DFT results

Au5Sn (space group R32), applied [0001]–[1-100] shear of +4.5% by hybrid DFT (HSE06) -> theoretical energy gap 0.00 eV [lab value: unstrained Au5Sn (R32): band gap 0 eV (a metal, no gap)]
Fe3PtPd4 (space group Pmmm) by AM05 -> theoretical energy gap 0.00 eV
Rb3CoH6 (space group Fm-3m), +2.4% biaxial strain in the (111) plane by optB86b-vdW -> 50th-percentile optical transition energy 5.966 eV, strain energy per atom 2.403 meV atom⁻¹, average in-plane normal stress (+ tensile, − compressive) 1.147 GPa
GaAl2Sb3 (space group P3m1), P3m1 order with 17% unlike pairs by hybrid DFT (HSE06) -> theoretical energy gap 1.06 eV
C10H6As4O4 (space group Fmmm), -2.4% biaxial strain in the (001) plane by r2SCAN+D3(BJ) -> average DOS within approximately ±0.4 eV of the Fermi level 0.059 states/eV per atom
InB4P5 (space group R3m) by PET-MAD-S 1.6 (machine-learned potential) (remark: without LO-TO splitting) -> ω_max(Γ) 810 1/cm
Ag5F4I (space group I4/m), (001) plane strained biaxially by +1.5% by DFT (PBEsol) -> V/N 17.0 Å3/atom
Ir3Cu2 (space group R-3m) by PET-OMat-S (machine-learned potential) -> G_VRH 113.9 GPa, Hill-averaged Young's modulus 295.6 GPa, C11 465.2 GPa, C12 169.2 GPa, C13 140.6 GPa, C33 375.0 GPa
Ti2Si2WC5 (space group P3m1) by PET-OMat-S (machine-learned potential) (remark: without LO-TO splitting) -> ω_max(Γ) 766 1/cm
Pd5In (space group C2/m), in the unit cell of Pd5Ag by rMS-RPBEl -> average DOS within approximately ±0.2 eV of the Fermi level 0.884 states/eV per atom
Co7Rh (space group Imm2) by MACE-MPA-0 (machine-learned potential) -> G_VRH 95.35 GPa, Hill-averaged Young's modulus 247.4 GPa, VRH Poisson's ratio 0.297, aggregate compressional wave velocity VP 5.946 km s⁻¹, shear sound speed (polycrystalline) 3.193 km s⁻¹, Debye characteristic temperature from elastic data 471.1 K
Be2SnPbAs4 (space group I-4) by optPBE-vdW -> heat of formation -0.12 eV/atom
ordered Cd0.75Hg0.25S0.5Se0.5 (space group R3m), (11-20) plane strained biaxially by +0.8% by hybrid DFT (HSE06) -> lattice parameter a 4.277 Å, unit-cell parameter c 42.12 Å, ρ 5.717 g/cm3, average nearest-neighbour interatomic distance 2.599 Å, minimum first-shell distance around Cd 2.562 Å, d_max from Cd to its first coordination shell 2.675 Å
Y2Ga2Ge2N (space group I4/mmm) by DFT (r2SCAN) -> average DOS within approximately ±0.2 eV of the Fermi level 0.316 states/eV per atom
SrRuFeO6 (space group P-31m) by DFT (r2SCAN) (remark: not the ground state) -> V/N 13.0 Å3/atom
SiC (space group P3m1), -1% biaxial strain in the (11-20) plane by GFN1-xTB (tight binding) -> average electron effective mass 0.61 m₀ [lab value: unstrained SiC (phase not stated): electron mass 0.6 m_e]
YNi2P2 (space group Fddd) by DFT (r2SCAN) -> ρ 5.974 g/cm3, average nearest-neighbour interatomic distance 2.323 Å, lattice parameter a 5.544 Å, b-axis length 9.404 Å, unit-cell parameter c 11.44 Å, average of the 4 shortest interatomic distances from the P site 2.200 Å
Pd3Pt2Ni3 (space group R3m), ferromagnetic order by DFT (PBEsol) -> net magnetic moment μ 0.45 μB/atom
TiSiO4 (space group Cmmm) by AM05 -> heat of formation -2.94 eV/atom
Cu3AsS4 (space group P-43m), uniaxially strained by +3% along [001] by r2SCAN+D4 -> average DOS within approximately ±0.2 eV of the Fermi level 0.283 states/eV per atom
Re3Si (space group Fm-3m) by HISS -> incompressibility 373 GPa
RhCu11 (space group C2/m) by r2SCAN+rVV10 -> average DOS within approximately ±0.4 eV of the Fermi level 0.370 states/eV per atom
LiZnBN2 (space group I-4m2) by DFT (PBEsol) -> reciprocal of the direction-averaged inverse hole effective mass 0.851 m₀, G_VRH 27.09 GPa, Hill-averaged Young's modulus 74.46 GPa, C11 134.2 GPa, C12 53.88 GPa
ScFeSb (space group P6_3mc), nonmagnetic calculation by DFT (LDA) (remark: doubtful: it includes the strain energy of another functional's geometry) -> relative energy vs. the run started from ferromagnetic order 4.71 meV per Fe atom